HSE06 on r2SCAN geometries gives a Zn atom (bonded to 5 O; 3.72 Å from the defect) at an O vacancy (charge +2; the missing O was bonded to 3 In and 1 Zn; nearest metals In at 2.0 Å, Zn at 2.2 Å, In at 2.4 Å, In at 2.5 Å and In at 3.5 Å) in non-crystalline In-Zn oxide of metal composition In:Zn = 1:1 (remark: such values missed their lab check; a learned potential made the glass) a quadrupole coupling C_Q of ⁶⁷Zn of -29.8 MHz.
LAK on r2SCAN geometries gives a Zn atom (bonded to 4 O; 2.86 Å from the defect) at an O vacancy (charge +2; the missing O was bonded to 1 In and 3 Zn; nearest metals Zn at 2.0 Å, Zn at 2.0 Å, In at 2.4 Å, Zn at 2.5 Å and Zn at 2.9 Å) in amorphous oxide with a metal composition of In:Ga:Zn = 1:3:6 (remark: such values missed their lab check; a learned potential made the glass) a quadrupole coupling C_Q of ⁶⁷Zn of -31.3 MHz.
LAK on r2SCAN geometries predicts that a Zn atom (bonded to 4 O; 2.72 Å from the defect) at an O vacancy (charge 0; the missing O was bonded to 1 Ga and 3 Zn; nearest metals Ga at 1.5 Å, Zn at 1.6 Å, Zn at 2.7 Å, Zn at 2.8 Å and Zn at 3.1 Å) in amorphous Ga-Zn oxide (Ga:Zn = 1:5) (remark: such values missed their lab check; a learned potential made the glass) has a quadrupole coupling C_Q of ⁶⁷Zn of 37.3 MHz.
r2SCAN gives a Zn atom (bonded to 4 O; 2.87 Å from the defect) (the higher in coupling of 2 such) at an O vacancy (charge +2; the missing O was bonded to 2 In and 2 Zn; nearest metals In at 2.4 Å, In at 2.5 Å, Zn at 2.5 Å, Zn at 2.9 Å and Zn at 2.9 Å) in amorphous In-Zn oxide (In:Zn = 1:3) (remark: such values missed their lab check; a learned potential made the glass) a quadrupole coupling C_Q of ⁶⁷Zn of 24.9 MHz and a field-gradient asymmetry η of 0.58.
LAK on r2SCAN geometries gives a Zn atom (bonded to 4 O; 3.81 Å from the defect) at interstitial H (charge -1; as H on metal; nearest metals In at 1.8 Å, In at 1.9 Å, In at 3.0 Å, In at 3.4 Å and Zn at 3.7 Å) in non-crystalline In-Zn oxide of metal composition In:Zn = 2:1 (remark: such values missed their lab check; a learned potential made the glass; usually not the lowest form at this charge; includes a lasting rearrangement of the glass) a quadrupole coupling C_Q of ⁶⁷Zn of 14.1 MHz.
LAK on r2SCAN geometries gives a Zn atom (bonded to 3 O; to 4 O without the defect; 1.63 Å from the defect) at an O vacancy (charge 0; the missing O was bonded to 1 In, 1 Ga and 2 Zn; nearest metals Ga at 1.4 Å, Zn at 1.6 Å, Zn at 1.7 Å, In at 2.7 Å and Zn at 3.3 Å) in amorphous oxide with a metal composition of In:Ga:Zn = 5:1:6 (remark: such values missed their lab check; a learned potential made the glass) a quadrupole coupling C_Q of ⁶⁷Zn of 18.6 MHz.
r2SCAN with semicore states predicts that a Zn atom (bonded to 4 O at 1.92 to 2.11 Å) in non-crystalline In-Zn oxide of metal composition In:Zn = 1:2 (non-defective cell, melt-quench realization 5) (remark: such values missed their lab check; a learned potential made the glass) has a quadrupole coupling C_Q of ⁶⁷Zn of 24.7 MHz.
LAK on r2SCAN geometries predicts that a Zn atom (bonded to 4 O; 3.87 Å from the defect) at an O vacancy (charge 0; the missing O was bonded to 1 Ga and 3 Zn; nearest metals Zn at 1.5 Å, Zn at 1.6 Å, Zn at 1.9 Å, Ga at 1.9 Å and Zn at 3.7 Å) in non-crystalline Ga-Zn oxide of metal composition Ga:Zn = 1:1 (remark: such values missed their lab check; a learned potential made the glass) has a quadrupole coupling C_Q of ⁶⁷Zn of -12.7 MHz.
r2SCAN predicts that a Zn atom (bonded to 4 O; 2.10 Å from the defect) at an O vacancy (charge +2; the missing O was bonded to 2 In and 2 Zn; nearest metals Zn at 2.1 Å, In at 2.3 Å, In at 2.3 Å, Zn at 2.4 Å and Zn at 3.5 Å) in amorphous In-Ga-Zn oxide (In:Ga:Zn = 2:1:3) (remark: such values missed their lab check; a learned potential made the glass) has a quadrupole coupling C_Q of ⁶⁷Zn of 26.4 MHz and a field-gradient asymmetry η of 0.49.
r2SCAN predicts that a Zn atom (bonded to 4 O; 3.31 Å from the defect) at interstitial H (charge -1; as H on metal; nearest metals Zn at 1.6 Å, Zn at 1.8 Å, Zn at 2.2 Å, Zn at 3.3 Å and Zn at 3.3 Å) in non-crystalline In-Zn oxide of metal composition In:Zn = 1:5 (remark: such values missed their lab check; a learned potential made the glass; usually not the lowest form at this charge; includes a lasting rearrangement of the glass) has a quadrupole coupling C_Q of ⁶⁷Zn of -26.5 MHz and a field-gradient asymmetry η of 0.62.
LAK on r2SCAN geometries predicts that a Zn atom (bonded to 6 O at 1.97 to 2.37 Å) in non-crystalline Ga-Zn oxide of metal composition Ga:Zn = 2:1 (non-defective cell, melt-quench realization 3) (remark: such values missed their lab check; a learned potential made the glass) has a quadrupole coupling C_Q of ⁶⁷Zn of 12.3 MHz.
LAK on r2SCAN geometries gives a Zn atom (with a share of the trapped electrons; neighbours O at 2.02, 2.02 and 2.04 Å; nearest metal In at 2.75 Å; 1.69 Å from the defect) at an O vacancy (charge 0; the missing O was bonded to 3 In and 1 Zn; nearest metals Zn at 1.7 Å, In at 2.0 Å, In at 2.2 Å, In at 2.8 Å and Zn at 3.0 Å) in amorphous oxide with a metal composition of In:Ga:Zn = 5:1:3 (remark: such values missed their lab check; a learned potential made the glass; it may ionize in a larger cell) a quadrupole coupling C_Q of ⁶⁷Zn of 12.0 MHz and a field-gradient asymmetry η of 0.72.
LAK on r2SCAN geometries gives a Zn atom (bonded to 4 O; 3.49 Å from the defect) at an O vacancy (charge 0; the missing O was bonded to 1 Ga and 3 Zn; nearest metals Zn at 1.6 Å, Zn at 1.7 Å, Ga at 1.8 Å, Zn at 2.3 Å and Zn at 3.5 Å) in non-crystalline Ga-Zn oxide of metal composition Ga:Zn = 1:2 (remark: such values missed their lab check; a learned potential made the glass) a quadrupole coupling C_Q of ⁶⁷Zn of -22.0 MHz.
HSE06 on r2SCAN geometries predicts that a Zn atom (bonded to 4 O; 2.48 Å from the defect) at an O vacancy holding two H (charge +2; as one H on metal and a hydroxyl; the missing O was bonded to 4 In; nearest metals In at 2.1 Å, In at 2.3 Å, In at 2.3 Å, In at 2.6 Å and Ga at 3.5 Å) in amorphous oxide with a metal composition of In:Ga:Zn = 3:1:2 (remark: such values missed their lab check; a learned potential made the glass) has a quadrupole coupling C_Q of ⁶⁷Zn of -22.0 MHz.
HSE06 on r2SCAN geometries gives a Zn atom (bonded to 4 O; 2.95 Å from the defect) at interstitial H (charge -1; as a hydroxyl; nearest metals Ga at 2.3 Å, Ga at 2.3 Å, Zn at 3.0 Å, Ga at 3.0 Å and Ga at 3.1 Å) in non-crystalline Ga-Zn oxide of metal composition Ga:Zn = 5:1 (remark: such values missed their lab check; a learned potential made the glass; the structure isn't a minimum in HSE06; metals trap two of the electrons) a quadrupole coupling C_Q of ⁶⁷Zn of 23.6 MHz.
r2SCAN with semicore states gives a Zn atom (bonded to 5 O at 1.93 to 2.14 Å) in amorphous oxide with a metal composition of In:Ga:Zn = 2:1:2 (non-defective cell, melt-quench realization 5) (remark: such values missed their lab check; a learned potential made the glass) a quadrupole coupling C_Q of ⁶⁷Zn of -12.2 MHz.
HSE06 on r2SCAN geometries gives a Zn atom (bonded to 4 O; 2.98 Å from the defect) at an O vacancy (charge +2; the missing O was bonded to 1 In, 1 Ga and 2 Zn; nearest metals Zn at 1.9 Å, Ga at 2.2 Å, In at 2.6 Å, Zn at 2.7 Å and Zn at 3.0 Å) in amorphous InGaZnO4 with a low mass density of 4.75 g cm⁻³ (remark: such values missed their lab check; a learned potential made the glass; includes a lasting rearrangement of the glass) a quadrupole coupling C_Q of ⁶⁷Zn of 34.0 MHz.
LAK on r2SCAN geometries predicts that a Zn atom (bonded to 4 O at 1.87 to 2.11 Å) in amorphous oxide with a metal composition of In:Ga:Zn = 1:4:1 (non-defective cell, melt-quench realization 5) (remark: such values missed their lab check; a learned potential made the glass) has a quadrupole coupling C_Q of ⁶⁷Zn of -31.6 MHz.
LAK on r2SCAN geometries gives a Zn atom (neighbours O at 1.91, 2.02, 2.16 and 2.16 Å; H at 1.73 Å; nearest metal In at 2.98 Å; 1.73 Å from the defect) at an O vacancy with one H 3.6 Å away (charge -1; as H on metal; the missing O was bonded to 2 In, 1 Ga and 1 Zn; the metals nearest to the vacant site are Zn at 1.8 Å, In at 1.8 Å, Zn at 2.5 Å, In at 2.7 Å and In at 3.5 Å) in amorphous oxide with a metal composition of In:Ga:Zn = 4:1:1 (remark: such values missed their lab check; a learned potential made the glass; it may ionize in a larger cell; metals trap two of the electrons, and in HSE06 such forms are almost never as stable as charge +1; the sign means little, as η is near 1) a quadrupole coupling C_Q of ⁶⁷Zn of 19.6 MHz and a field-gradient asymmetry η of 0.88.